Relaxed structures from a DFT study of Ge on Si's site near the interface of HfO2/SiO2 on Si(001)

They can include metastable forms and reference structures, such as a clean host or a free molecule. Learned potentials proposed many of the starting structures, and made any amorphous part.

A periodic cell (GeH8Hf66O260Si243), relaxed in HSE06:
578
Lattice="10.8885 10.8885 0 -10.8885 10.8885 0 1.0762 -0.3654 37.9438" pbc="T T T"
O -2.561 8.107 0.21
O -8.029 13.609 0.155
O 2.861 13.608 0.156
O -2.561 18.994 0.211
Si -1.419 9.261 0.264
Si -6.852 14.733 0.289
Si 4.037 14.733 0.29
Si -1.42 20.148 0.264
Si 1.601 1.723 0.42
Si 2.011 7.048 0.372
Si -6.778 9.384 0.425
Si 4.111 9.384 0.426
Si 1.601 12.611 0.421
Si 2.011 17.936 0.372
Si -3.68 6.969 0.497
Si -3.68 17.857 0.498
Si -1.706 3.568 0.619
Si -3.378 12.679 0.578
Si 7.511 12.679 0.579
Si -1.706 14.456 0.619
Si 0.25 8.142 1.544
Si 0.249 19.03 1.544
Si -8.055 10.937 1.619
Si 2.834 10.937 1.621
Si 3.03 5.456 1.715
Si -5.249 8.188 1.745
Si 5.639 8.188 1.745
Si -2.401 10.898 1.713
Si 8.487 10.898 1.713
Si -5.212 13.663 1.66
Si 5.677 13.663 1.661
Si 3.03 16.344 1.715
Si -2.574 5.38 1.8
Si -2.574 16.268 1.8
Si 0.106 2.757 1.854
Si 0.107 13.645 1.854
Si -1.096 6.789 2.991
Si -9.356 9.529 2.993
Si 1.532 9.528 2.994
Si -3.851 9.566 3.043
Si 7.038 9.566 3.043
Si -6.614 12.261 2.975
Si 4.275 12.261 2.977
Si -1.097 17.677 2.992
Si 1.563 4.154 3.063
Si -6.543 6.796 3.121
Si 4.345 6.796 3.121
Si 1.564 15.042 3.064
Si -1.101 1.287 3.188
Si -3.96 4.103 3.155
Si -1.101 12.175 3.188
Si -3.961 14.991 3.155
Si -2.536 2.703 4.429
Si 0.217 5.484 4.433
Si -7.973 8.185 4.377
Si -2.479 8.159 4.363
Si 2.915 8.185 4.378
Si -5.255 10.91 4.377
Si 5.634 10.91 4.378
Si -7.958 13.623 4.37
Si -2.537 13.591 4.429
Si 2.932 13.623 4.372
Si 0.217 16.372 4.434
Si -2.479 19.048 4.363
Si -5.243 5.463 4.53
Si -10.628 10.831 4.488
Si 0.26 10.83 4.489
Si -5.243 16.351 4.529
Si -1.153 4.086 5.763
Si 4.253 4.077 5.793
Si -3.828 6.831 5.794
Si 1.571 6.84 5.77
Si -6.6 9.538 5.75
Si -1.149 9.491 5.786
Si 4.288 9.538 5.751
Si -3.904 12.247 5.77
Si 6.985 12.248 5.77
Si -9.28 12.256 5.777
Si 1.609 12.255 5.778
Si -1.153 14.974 5.762
Si 4.254 14.965 5.794
Si -3.828 17.719 5.793
Si 1.572 17.729 5.769
Si -1.149 20.38 5.785
Si 0.215 2.723 7.12
Si 2.912 5.468 7.124
Si -5.225 8.186 7.125
Si 5.664 8.186 7.125
Si -7.934 10.901 7.147
Si -2.523 10.88 7.101
Si 2.955 10.901 7.148
Si 8.367 10.881 7.101
Si -5.25 13.612 7.126
Si 0.215 13.611 7.119
Si 5.64 13.613 7.128
Si 2.913 16.357 7.123
Si -2.493 5.444 7.152
Si 0.209 8.152 7.154
Si -2.494 16.332 7.151
Si 0.21 19.042 7.152
Si -1.17 1.358 8.461
Si -3.887 4.078 8.484
Si 1.562 4.111 8.476
Si -6.592 6.806 8.477
Si -1.143 6.802 8.524
Si 4.297 6.805 8.476
Si -9.316 9.526 8.483
Si -3.86 9.542 8.488
Si 1.573 9.524 8.483
Si 7.031 9.542 8.486
Si -1.171 12.245 8.46
Si -6.572 12.262 8.51
Si 4.317 12.263 8.51
Si -3.889 14.966 8.48
Si 1.563 14.999 8.474
Si -1.141 17.69 8.52
Si 2.954 2.778 9.82
Si -5.239 5.441 9.846
Si 5.649 5.44 9.844
Si -7.935 8.179 9.841
Si 2.955 8.177 9.843
Si 0.17 10.862 9.811
Si 11.058 10.865 9.814
Si -2.542 13.591 9.835
Si 8.35 13.592 9.84
Si 2.954 13.67 9.82
Si 0.212 5.438 9.871
Si -2.522 8.172 9.863
Si 8.371 8.173 9.859
Si -5.192 10.908 9.856
Si 5.698 10.908 9.853
Si 0.212 16.325 9.869
Si 1.562 1.375 11.057
Si 1.563 12.263 11.05
Si -1.203 4.081 11.18
Si -3.901 6.813 11.204
Si 1.588 6.817 11.2
Si 6.994 6.811 11.196
Si -6.533 9.531 11.181
Si -1.182 9.534 11.246
Si 4.36 9.529 11.18
Si 9.707 9.534 11.247
Si -1.205 14.967 11.174
Si 1.586 17.708 11.196
Si 4.317 4.097 11.251
Si -3.858 12.243 11.271
Si 7.029 12.242 11.27
Si 4.317 14.989 11.253
Si 0.172 2.65 12.416
Si -7.92 10.971 12.385
Si 2.973 10.974 12.378
Si 0.167 13.531 12.406
Si -2.55 5.46 12.557
Si 2.965 5.506 12.582
Si -5.208 8.177 12.615
Si 0.221 8.171 12.558
Si 5.691 8.174 12.609
Si -5.211 13.614 12.639
Si 5.677 13.612 12.639
Si -2.547 16.348 12.551
Si 2.965 16.405 12.581
Si 0.221 19.058 12.559
Si -2.553 10.846 12.681
Si 8.331 10.844 12.68
Si 1.528 4.041 13.689
Si -9.22 9.602 13.725
Si 1.675 9.604 13.714
Si 1.522 14.929 13.664
Si -1.156 6.815 13.91
Si -6.611 12.202 13.912
Si -1.093 12.2 13.914
Si 4.279 12.2 13.912
Si 9.784 12.206 13.908
Si -1.157 17.701 13.909
Si -6.641 6.92 14.029
Si 4.266 6.904 14.013
Si -3.87 15.005 14
Si 7.011 15.007 14.004
Si -3.886 9.479 14.129
Si 7.005 9.472 14.133
Si 2.618 2.519 15.049
Si 0.039 5.174 15.049
Si 2.619 13.423 15.029
Si 0.047 16.061 15.038
Si 0.561 0.183 15.142
Si 0.585 11.071 15.149
Si -2.17 2.96 15.168
Si 3.285 8.748 15.167
Si -7.609 8.777 15.2
Si -5.791 10.401 15.211
Si 5.092 10.389 15.207
Si -2.16 13.85 15.163
Si -5.035 5.767 15.287
Si 5.863 5.757 15.294
Si -2.649 7.847 15.44
Si 8.245 7.839 15.449
O 1.562 1.393 15.581
O -1.054 4.076 15.644
O 1.571 12.297 15.582
O -1.046 14.966 15.64
O -3.824 6.763 15.726
O 7.066 6.759 15.748
H 0.819 5.795 16.141
H 0.835 16.679 16.126
O 3.027 14.294 16.34
O 3.035 3.334 16.39
O 0.36 10.242 16.55
O -2.726 13.092 16.494
O 8.162 13.081 16.499
O 0.32 21.139 16.543
O 2.485 8.574 16.617
H -5.51 10.826 16.611
H 5.366 10.808 16.611
O 5.135 5.387 16.702
O 5.136 16.311 16.706
O 2.5 19.553 16.67
O -1.996 8.098 16.935
O -1.973 18.982 16.935
Si 1.308 9.298 17.487
Si 1.293 20.261 17.517
Si 2.574 3.398 17.938
Si 2.592 14.309 17.897
O -4.429 14.415 17.912
O 6.466 14.441 17.883
O -0.893 5.908 17.975
Si -3.029 13.609 17.995
Si 7.849 13.608 17.995
O -0.838 16.818 17.984
O 1.055 3.998 18.066
Si 5.311 4.642 18.114
O 1.067 14.877 18.069
Si 5.316 15.551 18.108
Si -1.115 7.499 18.171
O 0.335 8.205 18.165
Si -1.091 18.405 18.18
O 0.344 19.149 18.204
O 2.749 12.801 18.429
O -1.674 3.471 18.481
O -1.674 14.386 18.468
O 3.815 4.222 18.61
Si -0.405 4.499 18.632
O -8.233 12.806 18.555
O 3.817 15.135 18.593
Si -0.389 15.393 18.633
O 2.043 10.117 18.67
O -8.921 10.277 18.677
O -3.396 12.384 18.955
O 7.442 12.404 18.966
O -4.944 5.57 19.292
O 5.94 5.568 19.285
Ge 2.112 11.631 19.507
Si -8.83 11.664 19.509
O -1.861 7.766 19.615
O -1.861 18.649 19.616
O 0.555 1.277 19.884
O 0.502 12.207 19.859
O -4.237 10.093 19.978
O 6.657 10.094 19.978
O -0.191 4.746 20.202
O -0.182 15.622 20.207
Si -3.368 11.45 20.258
Si 7.522 11.454 20.256
O 9.116 11.167 20.442
O -1.784 11.147 20.496
Si -4.518 5.198 20.811
Si -4.515 16.089 20.804
O -7.964 11.501 20.855
O 3.047 11.483 20.941
Si -0.506 1.047 21.052
O -3.078 4.547 21.1
Si -0.512 11.937 21.065
O -3.074 15.441 21.095
Si -1.691 8.004 21.213
Si -1.691 18.888 21.214
Hf -4.902 8.811 21.299
Hf 5.993 8.815 21.3
O -5.621 15.067 21.438
O 5.261 15.067 21.444
O -4.527 6.673 21.504
O 6.362 6.674 21.5
O -0.534 8.963 21.617
O -3.85 12.13 21.631
O 7.068 12.111 21.649
O -0.536 19.851 21.61
O 3.245 5.786 21.675
O 3.235 16.667 21.681
Hf -1.181 4.482 21.822
Hf -1.178 15.37 21.825
O -0.86 2.431 21.895
O -6.747 8.249 21.877
O 4.151 8.255 21.902
O -0.868 13.317 21.915
O -3.041 8.569 22.027
O 7.849 8.565 22.029
O -1.577 6.591 22.06
O -1.573 17.477 22.063
O 2.841 3.174 22.172
Si 3.878 4.393 22.198
O 1.555 7.729 22.158
O 2.842 14.059 22.207
Si 3.877 15.281 22.213
O 1.549 18.615 22.156
O 0.146 0.297 22.333
O 0.181 11.193 22.328
Si 3.013 7.212 22.382
Si 3.009 18.1 22.376
O -5.48 10.275 22.579
O 5.432 10.267 22.597
Hf -7.762 11.949 22.767
Hf 3.143 11.948 22.851
O 0.383 4.825 23.148
Hf 0.695 9.258 23.136
Hf 0.691 20.145 23.13
O 0.382 15.714 23.154
Hf -3.315 6.655 23.319
O -8.301 9.985 23.279
O 2.592 9.97 23.316
Hf -3.315 17.534 23.319
Hf -4.32 11.759 23.524
Hf 6.58 11.756 23.541
O -6.011 12.843 23.576
O 4.905 12.862 23.601
O 1.579 1.841 23.72
O -4.422 5.035 23.834
O 1.571 12.735 23.751
O -4.425 15.912 23.83
Hf -0.457 1.565 23.948
O 3.833 4.62 23.852
O -2.038 4.886 23.944
O 3.836 15.523 23.864
O -2.041 15.772 23.945
O -5.013 7.633 24.042
Hf -0.459 12.457 23.956
O -2.493 12.889 24.007
O 8.402 12.895 24.008
O 3.342 18.129 24.049
O 3.346 7.226 24.054
O 5.879 7.62 24.051
Hf -6.453 9.22 24.13
Hf 4.45 9.201 24.13
Hf 1.836 3.851 24.178
Hf 1.837 14.746 24.191
Hf -0.47 6.053 24.731
O 0.567 7.848 24.665
O -0.262 10.633 24.731
O 10.634 10.635 24.735
Hf -0.473 16.941 24.733
O 0.564 18.739 24.663
O -2.168 7.457 24.782
O -2.172 18.342 24.782
O -4.676 10.176 24.895
O 6.209 10.176 24.914
Hf 5.037 5.932 24.997
Hf -3.396 14.514 25.02
Hf 7.498 14.52 25.02
Hf 5.04 16.837 24.996
O -7.184 11.235 25.074
O 3.705 11.262 25.068
O 0.109 3.084 25.26
O 0.102 13.981 25.27
O 1.37 5.504 25.457
O -4.325 12.586 25.528
O 6.58 12.586 25.548
O 1.367 16.397 25.463
Hf -6.362 13.094 25.709
Hf 4.544 13.109 25.736
O 2.705 3.027 25.894
O 2.713 13.918 25.903
O -5.312 14.913 25.937
O 5.587 14.925 25.939
Hf 2.152 7.336 26.012
O -7.185 8.794 26.031
O 3.705 8.799 26.029
Hf 2.149 18.227 26.013
O -4.197 6.294 26.338
O 6.691 6.284 26.336
O 3.749 6.046 26.513
O -2.285 9.784 26.521
O 8.607 9.783 26.525
O 3.748 16.936 26.512
O -1.108 6.015 26.607
O -1.111 16.902 26.609
Hf -2.591 7.598 26.783
Hf 8.295 7.596 26.784
Hf -0.366 10.445 26.789
Hf 10.523 10.449 26.791
Hf -4.067 10.661 26.755
Hf 6.824 10.661 26.769
O 1.453 0.792 26.862
O -2.905 3.775 26.916
O 1.277 9.14 26.873
Hf -7.874 10.488 26.918
Hf 3.015 10.491 26.912
O 1.45 11.68 26.856
O -2.911 14.658 26.916
O 1.275 20.028 26.876
O -0.965 12.36 27.047
O -0.963 1.476 27.05
Hf 0.932 2.729 27.162
Hf 0.93 13.617 27.166
O -6.204 11.806 27.352
O 4.691 11.796 27.357
O -4.388 8.844 27.567
O 6.507 8.837 27.572
Hf -4.382 4.936 27.902
Hf -4.384 15.822 27.904
O -0.916 7.951 28.021
O -0.92 18.834 28.025
O 1.937 6.919 28.068
O 1.937 17.808 28.07
O -0.506 3.933 28.206
O -3.635 12.044 28.184
O 7.26 12.044 28.197
O -0.51 14.817 28.208
O 2.237 3.801 28.323
O 2.234 14.693 28.326
Hf -2.023 13.401 28.384
Hf 8.869 13.406 28.387
Hf 3.373 5.485 28.497
O -2.867 6.192 28.549
O -5.986 14.586 28.477
O 4.906 14.575 28.463
Hf 3.371 16.376 28.494
O -2.87 17.077 28.552
Hf -0.935 5.876 28.748
Hf -0.938 16.762 28.751
O -5.677 6.411 28.851
O 5.211 6.413 28.852
O -8.122 9.732 28.879
O 2.769 9.737 28.873
O -0.27 10.344 28.869
O 10.616 10.343 28.871
Hf 0.829 8.528 28.976
Hf 0.825 19.414 28.979
Hf -5.3 12.784 29.206
Hf 5.594 12.783 29.213
O 0.917 1.884 29.364
Hf 5.766 8.349 29.398
Hf -5.124 8.351 29.395
O 0.92 12.771 29.362
O -3.595 14.368 29.415
O 7.294 14.373 29.417
O -5.49 10.502 29.654
O 5.4 10.5 29.657
O -7.165 12.412 29.904
O 3.726 12.412 29.905
O 0.173 6.953 30.112
O 0.173 17.838 30.114
Hf 2.351 2.987 30.206
Hf 2.353 13.875 30.208
O -1.625 12.771 30.27
O 9.264 12.775 30.273
O 2.887 5.121 30.379
O -3.515 8.231 30.382
O 7.374 8.229 30.386
O 2.896 16.008 30.38
Hf -7.285 10.382 30.529
Hf 3.602 10.382 30.527
Hf 0.001 11.388 30.584
Hf 10.888 11.388 30.585
O -1.347 4.658 30.767
O -1.349 15.545 30.768
O -6.475 8.5 30.902
O 4.41 8.499 30.901
O 0.905 9.372 30.883
O 0.898 20.259 30.885
O -5.036 13.389 31.25
O 5.853 13.394 31.252
Hf -2.963 14.141 31.404
Hf 7.927 14.143 31.406
O 1.938 0.858 31.609
O 1.94 11.749 31.609
O 1.065 3.698 31.672
O 1.064 14.588 31.668
Si -3.174 8.421 31.946
Si 7.714 8.42 31.95
Si -0.304 4.506 31.979
Si -0.304 15.394 31.98
O 3.513 3.402 32.062
O -3.815 4.934 32.098
Hf 0.274 7.876 32.141
O 3.511 14.289 32.067
O -3.817 15.82 32.097
Hf 0.273 18.763 32.143
O -1.714 7.859 32.196
O -1.716 18.746 32.201
O 2.402 7.226 32.263
O -3.42 9.965 32.33
O 7.467 9.963 32.333
O -1.008 10.996 32.279
O 9.879 10.997 32.28
O 2.402 18.114 32.262
Hf 2.519 5.2 32.463
Si -6.062 13.494 32.516
Si 4.827 13.495 32.519
Hf 2.519 16.089 32.462
O 0.357 5.825 32.617
O -3.068 12.608 32.639
O 7.819 12.608 32.639
O 0.356 16.713 32.619
O -7.681 9.851 32.703
O 3.209 9.852 32.703
O -4.375 7.602 32.766
O 6.511 7.601 32.767
Si -2.473 11.148 32.932
Si 8.413 11.149 32.933
O -6.646 12.017 32.881
O 4.245 12.018 32.883
O 4.735 5.966 32.955
Hf -6.829 7.967 32.965
Hf 4.059 7.968 32.966
Si -8.154 11.372 32.997
Si 2.737 11.373 32.997
O 4.736 16.856 32.955
O -1.105 3.602 33.095
Si -4.505 5.953 33.105
Si 6.382 5.951 33.105
O -1.103 14.488 33.096
O 0.295 8.718 33.936
O -5.462 14.197 33.857
O 5.427 14.2 33.859
O 0.295 19.607 33.937
O 1.916 0.788 34.317
O 1.918 11.677 34.317
O 2.443 5.221 34.423
O 2.445 16.11 34.422
O -3.699 5.851 34.519
O -3.699 16.737 34.518
O -2.619 10.966 34.554
O 8.269 10.966 34.555
Si -0.897 3.442 34.752
O 3.42 7.635 34.821
Si -0.896 14.33 34.754
O 3.42 18.524 34.821
O 0.625 2.886 35.102
O 0.626 13.774 35.104
O 3.487 2.525 35.343
O -1.258 4.911 35.306
O -1.626 7.462 35.256
O -2.088 13.396 35.273
O 3.487 13.415 35.345
O 8.8 13.398 35.272
O -1.258 15.799 35.307
O -1.626 18.349 35.257
Si 2.449 6.471 35.442
Si -0.134 8.14 35.369
Si -5.778 13.676 35.383
Si 5.111 13.677 35.385
Si 2.449 17.359 35.442
Si -0.134 19.027 35.37
Si 1.956 1.949 35.457
Si -2.404 6.063 35.487
O -4.683 12.46 35.522
O 6.205 12.461 35.523
Si 1.957 12.838 35.458
Si -2.405 16.95 35.487
Si -3.071 12.136 35.569
Si 7.817 12.137 35.57
O 0.943 6.994 35.732
O 0.943 17.881 35.732
O -0.085 9.216 36.614
O -5.454 14.676 36.63
O 5.435 14.677 36.632
O -0.086 20.104 36.615
O 1.872 1.25 36.915
O 2.872 5.905 36.906
O 1.874 12.137 36.915
O 2.872 16.792 36.906
O -3.029 6.001 36.983
O -3.03 16.889 36.983
O -2.74 11.68 37.072
O 8.149 11.681 37.072
H -0.154 3.626 37.231
H -5.056 9.59 37.157
H 5.833 9.591 37.159
H -0.154 14.514 37.232
O -6.787 7.889 37.899
O 4.102 7.89 37.899
